DFT results

CH₃CH(CH₃)OH* → CH₃CH(CH₂)OH* + H* step on the (0001) facet of Ru precovered with 1.3 COD per nm², 1.59 nm² cell, cod: 1,5-cyclooctadiene / rev-vdW-DF2 (remark: this method missed its lab check on clean surfaces' barriers; any barrier to entering the layer is left out) / transition-state energy relative to the gas-phase reactant -0.03 eV
Si(111)–OH (one OH per topmost Si) after F substitution at 0.9 sites per nm², 1.15 nm² slab cell / r2SCAN+rVV10 (remark: from a provisional projection) / average F–Si ICOHP of added F bonded to 1 Si -7.79 eV / ICOBI_avg (F–Si) for added F with 1 F–Si bonds 0.63
V_As near the In₀.₅Ga₀.₅As/InP(001) interface, with the In₀.₅Ga₀.₅As pseudomorphic, 6.6 Å into In₀.₅Ga₀.₅As from interface 1, local environment 2 Ga + 2 In / HISS (remark: one site in one model; not converged with the cell's size; the same calculation in HSE06 missed its lab check) / effective correlation energy U (negative for negative-U behavior), charge state 0 -0.04 eV / effective correlation energy U (negative for negative-U behavior), charge state -1 0.47 eV
amorphous CaMgSi2O6, one triplet O2 molecule, at one cell's lowest site, centred 2.45 Å from the nearest atom of the undisturbed glass, closest contact O to O 2.63 Å / r2SCAN on r2SCAN+rVV10 geometries (remark: not checked against measurements; a learned potential made the glass; the search can miss sites where the gas takes an electron or reacts) / incorporation energy E_inc (free-gas reference, negative means bound) 0.20 eV
amorphous InGaZnO4 with 6.9 OH per nm², band of the O-H stretch of weakly hydrogen-bonded OH bonded to Ga and In (one mode per cell) at the reacting site before the step O-Si(SiCl3)Cl2* + H2O → O-Si(SiCl3)Cl(OH)* + HCl (earlier: Si2Cl6 binds at O-H and loses Cl as HCl; SiCl3 = trichlorosilyl), 1.2 nm² cell / r2SCAN+rVV10 (remark: such values missed their lab check in r2SCAN+rVV10; one small patch, and a learned potential made the glass) / harmonic frequency 3711 cm^-1 / harmonic frequency with H replaced by D 2701 cm^-1
zircon-type HfSiO₄, vanadium substituting for Hf, charge -2, spin 3/2, about C2v symmetry, nucleus: Si with 4 O at 1.60 to 1.64 Å, 3.73 Å from the atom with the most spin, mean of 2 alike / PBEsol on HSE06 geometries / spin density integrated over the atom's Voronoi cell 0.007 electrons
β-Si₃N₄ (P6₃/m), Hg substituting for Si (Hg_Si), charge +1, spin 3/2, about C1 symmetry, nucleus: N with 2 Si at 1.74 Å and 1 Hg at 2.13 Å, with the most spin / r2SCAN on HSE06 geometries (remark: the ground state is unsure; in a test radical the isotropic part was over 25% off the all-electron value) / isotropic part of the nitrogen-14 hyperfine tensor 18.6 MHz / dipolar hyperfine coupling T of ¹⁴N (A∥ = A_iso + 2T) 10.4 MHz
Ga₂O₃ (amorphous), Ga atom (bonded to 4 O; 3.19 Å from the defect) at an O vacancy holding one H (charge +1; as H on metal; the missing O was bonded to 3 Ga; nearest metals Ga at 1.8 Å, Ga at 2.1 Å, Ga at 2.4 Å, Ga at 3.2 Å and Ga at 3.5 Å) / r²SCAN (remark: such values missed their lab check; a learned potential made the glass) / ⁷¹Ga quadrupolar coupling constant C_Q 15.7 MHz / electric-field-gradient (EFG) asymmetry η 0.05
amorphous phase of HfAl₂O₅, reaction Hf-O + NH3 → Hf-NH2 + H-O of one molecule with one Hf-O bond, at a typical 2.07 Å Hf–O bond (attacked Hf with CN = 7 to O, leaving O bound to 1 Al + 2 Hf, angles 109° and 114° to the bond), final state / r2SCAN+rVV10 (remark: a learned potential made the glass; other bonds change too; the molecule splits at another bond first; the attacked bond doesn't fully break) / net charge on the attacked Hf by Bader partitioning 2.59 e / net atomic charge of the leaving O from Bader analysis -1.45 e / Bader charge of the nitrogen from the molecule -1.50 e / Bader charge of the transferred hydrogen 0.66 e
loss of one I from adsorbed SiI₃N(C(CH₃)(NCH(CH₃)₂))(CH(CH₃)₂) to adsorbed SiI₂N(C(CH₃)(NCH(CH₃)₂))(CH(CH₃)₂) plus adsorbed I on Ni/Si-terminated NiSi(010) in the b < a < c setting / harmonic transition-state theory on optB88-vdW//rev-vdW-DF2 (remark: the same calculation in rev-vdW-DF2 missed its lab check on barriers; the surface itself rearranges; a lower, chelated state may have been missed) / log10 of the rate constant of the forward reaction in s⁻¹ at 200 °C 8.6 / log10 of the rate constant of the forward reaction in s⁻¹ at 300 °C 9.1 / log10 of the rate constant of the forward reaction in s⁻¹ at 400 °C 9.5
bixbyite In₂O₃, Zn-Zn pair (Zn_In–Zn_In), charge -1, spin 1/2, on the In site with 6 O at a mean 2.18 Å and the In site with 6 O at a mean 2.19 Å, about C1 symmetry, nucleus: In with 6 O at 2.14 to 2.25 Å, 2.25 Å from the atom with the most spin / DD-PBE0 on HSE06 geometries (remark: this charge is never the stable one; the isotropic part lacks core polarization) / ¹¹⁵In isotropic hyperfine constant -183 MHz / ¹¹⁵In anisotropic HF coupling A_aniso (A∥ = A_iso + 2A_aniso) -3.76 MHz
gas-phase proton-transfer reaction WBr₅ + N₂H₄ → W(NH₂NH)Br₄ + HBr / transition-state theory with Eckart tunneling on r2SCAN-D4//ωB97X-D3(BJ) (remark: the same calculation in ωB97M-V missed its lab check on rates; overstated, as the saddle lies below the reactants; strong spin-orbit coupling is left out) / log10(k∞/cm³ molecule⁻¹ s⁻¹) at 100 °C -11.4 / log10(k∞/cm³ molecule⁻¹ s⁻¹) at 200 °C -12.2 / log10(k∞/cm³ molecule⁻¹ s⁻¹) at 300 °C -12.6 / log10(k∞/cm³ molecule⁻¹ s⁻¹) at 400 °C -12.9
hexagonal La₂O₃ (P3̄m1), vanadium substituting for La, net magnetization 2 μB (q = 0), 3 μB (q = -1) / HSE / mass-weighted displacement ΔQ between charge states 0 and -1 6.19 amu^½ Å / maximum atomic displacement between charge states 0 and -1 0.80 Å
polar orthorhombic Hf₀.₅Zr₀.₅O₂ (space group 29) with cation-site Be at 3.12% and compensating O vacancies on 1.56% of the O sublattice, (111)-oriented film at 0% epitaxial strain, biaxial, one Zr₁₆Hf₁₅BeO₆₃ special quasirandom structure, uniform switching in which polar layers become spacers and vice versa / HSE06 on r2SCAN+rVV10 geometries / calculated Eg (at the transition state) 5.68 eV
BN (F-43m), Be on B's site next to S on N's site, in its lowest form at each charge / DD-r2SCAN (remark: not checked against measurements) / relaxation volume in charge state 0 11.2 Å3 / dE_f/dε for biaxial strain in the (001) plane, tension positive, q = 0 -451 meV/% / strain sensitivity of the defect formation energy under [110] uniaxial tensile stress, signed minimum over orientations (q = 0) -243 meV/% / rate of change of the formation energy with uniaxial-stress tensile strain along [110], q = 0, highest value over orientations -212 meV/%
Cu (Fm3̄m), ordered alloy with magnesium at a site fraction x = 1/16 on the copper sublattice, neutral Cu₁₅Mg cell, space group Im-3m / GGA-PBEsol / mean a-axis lattice parameter in terms of the host cell 3.599 Å
monoclinic HfO₂ (P2₁/c), In-Sn pair (In_Hf–Sn_Hf), charge 0, spin 1/2, about C1 symmetry, nucleus: O with 3 Hf at 2.03 to 2.16 Å, 2.77 Å from the atom with the most spin / r2SCAN on HSE06 geometries (remark: a lower, rearranged state exists) / eQV_zz/h at the ¹⁷O nucleus -1.37 MHz / spin density integrated over the atom's Voronoi cell 0.069 electrons
gas-phase oxidative addition Rh(EtCp)(CO) + HF → RhH(EtCp)F(CO) / PW6B95-D3(BJ)//ωB97X-D3(BJ) (remark: the same calculation in ωB97M-V missed its lab check on activation energies) / enthalpy barrier at 298 K with respect to the free reactants on the singlet potential energy surface 13.2 kJ/mol
reaction Rh(hfac)(CO)₂ + CH₃OH → Rh(CH₃O)(CO)₂ + Hhfac in the gas phase, Hhfac: hexafluoroacetylacetone (enol), hfac: hexafluoroacetylacetonate / collision-limit rate theory on ωB97M-V//ωB97X-D3(BJ) (remark: this method missed its lab check on rates; no saddle was found, and the real rate may be far lower) / base-10 logarithm of an upper bound on the probability of reaction per collision (100 °C, high-pressure limit) -21.4 / base-10 logarithm of an upper bound on the probability of reaction per collision (200 °C, high-pressure limit) -16.4 / base-10 logarithm of an upper bound on the probability of reaction per collision (300 °C, high-pressure limit) -13.2 / base-10 logarithm of an upper bound on the probability of reaction per collision (400 °C, high-pressure limit) -10.9
uncoated θ-TaN(0001) whose outermost layer is Ta, ordered monolayer of the amine C6H7N (R-NH2 → RNH2*, R = phenyl), coverage 3.84 molecules nm⁻², 2 per surface cell / BEEF-vdW on rev-vdW-DF2 geometries (remark: this kind of calculation missed its lab check; such changes were mostly too negative; a ring has leant over, and binds through its carbons) / work function change upon coating -2.25 eV
hydroxylated α-Al2O3(0001), with 15.3 bridging OH per nm², C atom (in C4H10Ga; bonded to 3 H and C; one of 2 alike) of the adsorbed product of the step O-H* + GaEt3 → O-GaEt2* + C2H6, coverage 0.73 per nm² / PBEsol ΔSCF on r2SCAN+rVV10 geometries (remark: not checked against measurements; the product may have lower forms) / C 1s binding energy shift relative to C bonded to 3 H and C in gas-phase GaEt3 -1.24 eV
OH-terminated m-ZrO₂(1̄11) (4.5 bridging OH nm⁻²), N atom (in C4H12N2Zr; bonded to 2 C and Zr, and to Zr of the surface) of the adsorbed product of the step O-H* + O-Zr(NMe2)3* → (O)2Zr(NMe2)2* + HNMe2 (earlier: Zr(NMe2)4 binds at O-H and loses NMe2 as HNMe2), areal coverage of 0.75 per square nanometer / r2SCAN on r2SCAN+rVV10 geometries (remark: the product may have lower forms) / ground-state partial charge on N from Bader analysis -1.30 e / QTAIM charge of N in the presence of the core hole, including the hole's charge -1.21 e / Bader electrons gained by the adsorbate upon core-hole creation (overestimates the charge transfer) 0.26
α-quartz GeO₂, Al-Y pair (Al_Ge–Y_Ge), lowest-energy configuration for each charge state / DD-r2SCAN (remark: the pair may not be bound; not checked against measurements) / (2-/1-) double acceptor level above the valence band 4.70 eV / pressure derivative of the (-1/-2) level position above the valence-band maximum -36 meV/GPa / pressure derivative of the (-1/-2) level depth below the conduction-band minimum 84 meV/GPa
hexagonal AlV₂C (P6₃/mmc), Ir substituting for vanadium (Ir_V) / PBEsol on r2SCAN geometries (remark: not checked against measurements) / heat of solution of iridium (references: bulk Ir and bulk V) 1.46 eV
F-covered Ta(110) (0.8 F atoms per nm² on the terrace), etch step *TaOF + *F → TaOF2(g) (the Ta is an adatom, and takes F from the terrace), 1.23 nm² slab cell / rev-vdW-DF2//r2SCAN+rVV10 (remark: not checked against measurements; its electronic state is in doubt; the product is barely a minimum) / ΔEr for forming the adsorbed products, before they desorb 0.63 eV
WSi₂(110)/w-AlN(0001)/WSi₂(110) heterostructure under short-circuit boundary conditions, 8 cation planes thick, tetragonal WSi2 strained to fit the film, abrupt single-domain model, polarized from bottom to top, with one N vacancy in the outermost layer at the bottom interface, one per 75 Å², neutral cell / r2SCAN+rVV10 (remark: not checked against measurements; an electrode reconstructed) / vacancy formation energy E_f (N₂ reference at 0 K, no correction) 3.42 eV / Bader electron transfer from the defect to the bottom electrode atoms 1.94 / number of electrons donated by the defect to the top electrode's own atoms (Bader analysis) 0.02
H_i near the Al₂O₃/GaAs(001) interface with As termination, 4.4 Å into the amorphous Al2O3 from interface 1, the upper As-terminated (001) face of GaAs against Al2O3, bonded to 1 O at charge +1, bonded to 1 Al at charge -1 / HSE (remark: one site in one model) / total spin magnetic moment (q = +1) 0.00 μ_B / H–O bond length, the shortest bond of the H atom, in charge state +1 0.955 Å / net atomic charge on the H atom from IAO population analysis, charge state +1 0.37 e
amorphous phase of Hf₂Si₂O₅N₂, one He atom, at one cell's bottleneck, in a ring of 2 Hf, 2 Si, 1 N and 3 O atoms, centred 1.87 Å from the nearest atom of the undisturbed glass, closest contact He to O 2.06 Å / PBE0-D3(BJ) on r2SCAN+rVV10 geometries (remark: not checked against measurements; a learned potential made the glass) / gas permeation barrier, taken as the maximum insertion energy along the easiest path through the glass with respect to the free gas 1.36 eV / migration barrier from the lowest-energy site to the highest saddle point on the most favorable path through the glass 1.42 eV
shorted parallel-plate capacitor made of (0001)-oriented WZ Al₀.₈₆B₀.₁₄N and (111)-oriented, silicon-terminated NiSi₂ electrodes, 8 cation planes, ordered alloy with zigzag minority-cation chains, fluorite NiSi₂ in-plane strained to the film, abrupt interfaces and one domain / HSE06 band edges on the r2SCAN+rVV10 line-up (remark: this method missed its lab check; the electrode is strained by up to 5.8%; an electrode reconstructed) / electron injection barrier at the electrode from which the polarization points away 2.23 eV / Schottky barrier for electrons ΦBn (P toward the contact) 2.94 eV / hole barrier height for polarization directed away from the interface 3.72 eV / p-type SBH (polarization into the interface) 3.01 eV
H-terminated 2×1 surface of 3C-SiC(001), reaction SiHCl(g) + H* → SiH2Cl* (insertion in a surface bond) at a surface Si atom, in-plane supercell area 1.52 nm² / transition-state theory on ωB97M-V//r2SCAN+rVV10 (remark: not checked against measurements) / log10 of the gas-surface reaction rate in s⁻¹ per free site at a reactant gas pressure of 1 Torr and 1100 °C 2.6 / log10 of the gas-surface reaction rate in s⁻¹ per free site at a reactant gas pressure of 1 Torr and 1350 °C 2.5 / log10 of the gas-surface reaction rate in s⁻¹ per free site at a reactant gas pressure of 1 Torr and 1600 °C 2.5 / log10 of the rate constant in s⁻¹ from the adsorbed state at 1100 °C 11.7 / log10 of the rate constant in s⁻¹ from the adsorbed state at 1350 °C 11.9 / log10 of the rate constant in s⁻¹ from the adsorbed state at 1600 °C 12.0
α-cristobalite SiO₂(101) with a single-silanol density of 4.9 nm⁻², band of the Hf-O stretch of O bonded to Hf and Si (mixed with the Hf-O stretch of OH bonded to Hf; one mode per cell) at the reacting site after the step Hf-O-H* + SiH(NMe2)3 → Hf-O-SiH(NMe2)2* + HNMe2 (earlier: HfCl4 binds at O-H and loses Cl as HCl, then H2O replaces the grafted group's Cl with OH, releasing HCl (three times)), 1.6 nm² per periodic cell / GGA-PBEsol (remark: not checked against measurements; the product may have lower forms; less sure, as it couples to atoms that were held; rough, from few k-points) / IR intensity per cell summed over both in-plane directions 71 km/mol
the gas-phase protolysis ZrF4 + CH3CH(CH3)OH → Zr(CH3CH(CH3)O)F3 + HF / transition-state theory with Eckart tunneling on ωB97M-V//ωB97X-D3(BJ) (remark: this method missed its lab check on rates; overstated, as the saddle lies below the reactants) / log10(k∞/cm³ molecule⁻¹ s⁻¹) at 100 °C -14.1 / log10(k∞/cm³ molecule⁻¹ s⁻¹) at 200 °C -14.2 / log10(k∞/cm³ molecule⁻¹ s⁻¹) at 300 °C -14.4 / log10(k∞/cm³ molecule⁻¹ s⁻¹) at 400 °C -14.5